ordered Fe3Sn0.5Si0.5 (space group No. 123), ferromagnetic by PBEsol => near-Fermi-level density of states (DOS, window half-width ≈ 0.2 eV) 0.792 states/eV per atom, degree of spin polarisation around EF -28.24 %, maximum atom-resolved spin moment 2.612 μB
ZrTa2Ti3Sn3 (space group No. 38), with the lattice vectors of Hf2ZrTi3Sn3 by PBEsol => near-Fermi-level density of states (DOS, window half-width ≈ 0.2 eV) 0.788 states/eV per atom, modulus of rigidity (Hill average) 29.21 GPa, modulus of elasticity (Hill average) 80.66 GPa, Poisson's ratio (Hill) 0.381, polycrystalline longitudinal sound velocity 4.160 km/s, transverse acoustic velocity vT in polycrystalline form 1.825 km/s
ZnHfNbC (space group No. 10), with the lattice vectors of MgHfNbC by optB88-vdW => near-Fermi-level density of states (DOS, window half-width ≈ 0.2 eV) 0.583 states/eV per atom
CoNi2Cu2 (space group Imm2), on the lattice of RuNi2Cu2 by r2SCAN => near-Fermi-level density of states (DOS, window half-width ≈ 0.2 eV) 0.696 states/eV per atom, degree of spin polarisation around EF -52.39 %, maximum atom-resolved spin moment 2.012 μB
Pt5CuP (space group No. 123), -2.4% uniaxial strain parallel to [100] by LDA => near-Fermi-level density of states (DOS, window half-width ≈ 0.2 eV) 0.736 states/eV per atom, E(ε) − E(0) 4.009 meV per atom, uniaxial normal stress (compression negative) -3.610 GPa
Mg6CdAl (space group P4/mmm) by r2SCAN => near-Fermi-level density of states (DOS, window half-width ≈ 0.2 eV) 0.361 states/eV per atom
RbInTe (space group Cmcm) by PBEsol => near-Fermi-level density of states (DOS, window half-width ≈ 0.2 eV) 0.080 states/eV per atom
hexagonal WC (space group No. 187), -3% uniaxial strain parallel to [11-20] by r2SCAN => near-Fermi-level density of states (DOS, window half-width ≈ 0.2 eV) 0.121 states/eV per atom, E(ε) − E(0) 20.44 meV per atom, uniaxial normal stress (compression negative) -21.68 GPa
Au2Cu3NiGa2 (space group Amm2), on the lattice of Au2Cu3NiSn2 by r2SCAN => near-Fermi-level density of states (DOS, window half-width ≈ 0.2 eV) 0.418 states/eV per atom
Pb2NbO4 (space group No. 139), with the lattice vectors of Ba2NbO4 by BEEF-vdW => near-Fermi-level density of states (DOS, window half-width ≈ 0.2 eV) 0.464 states/eV per atom
CrMoIr2 (space group No. 10) by LDA (VWN) => near-Fermi-level density of states (DOS, window half-width ≈ 0.2 eV) 0.797 states/eV per atom
MgRuGa (space group No. 38) by r2SCAN+D3(BJ)-ATM => near-Fermi-level density of states (DOS, window half-width ≈ 0.2 eV) 0.334 states/eV per atom
Nb5MoCo4 (space group No. 123), ε_biax = -1.5% in the (001) plane by TM => near-Fermi-level density of states (DOS, window half-width ≈ 0.2 eV) 1.208 states/eV per atom
Ti2SnS3Se3 (space group No. 156) by r2SCAN+rVV10 => near-Fermi-level density of states (DOS, window half-width ≈ 0.2 eV) 0.137 states/eV per atom
CuMg5 (space group No. 123) by optB88-vdW (remark: doubtful) => near-Fermi-level density of states (DOS, window half-width ≈ 0.2 eV) 0.377 states/eV per atom
PdCuAuIn (space group No. 47), P = 3 GPa by r2SCAN => near-Fermi-level density of states (DOS, window half-width ≈ 0.2 eV) 0.359 states/eV per atom, average band velocity magnitude at EF 7.892 10⁵ m/s